Simulation summary

formula  space group  case  method  remark  result
ordered Zr1.5Ti0.5CIn  P3m1  -  r²SCAN  -  volume per atom 17.6 A^3/atom
Li2MnSnSe4  I-4  (110) plane strained biaxially by +3%, remaining dimensions unchanged  HSE06  -  net spin moment 0.00 μB per atom
Y2BiC2  I4/mmm  lattice fixed to that of Y2BiO2  rMS-RPBEl  -  density of electronic states g(E) within roughly 0.2 eV on either side of the Fermi level 0.715 states/eV per atom
AlAsSSe3  P1  -  HSE06  -  volume per atom 27.6 A^3/atom
Zr4WMn5  P4/mmm  -  optPBE-vdW  doubtful: it includes the strain energy of another functional's geometry  formation energy -0.07 eV/atom
ordered CsCaP0.5As0.5  P4mm  -  PBEsol  -  Debye characteristic temperature from elastic data 185.9 K
Y2ZnSb4  P-4m2  -  HSE06  -  calculated band gap Eg 0.00 eV
MoFe2Pt3  P4/mmm  -  MACE-MPA-0 (machine-learned potential)  -  elastic stiffness constant C44 126.5 GPa; Poisson's ratio from the Hill-averaged bulk and shear moduli 0.296; longitudinal sound speed in the polycrystalline material 4.986 km/s; S-wave velocity of the polycrystalline material 2.683 km/s; Debye characteristic temperature from elastic data 365.5 K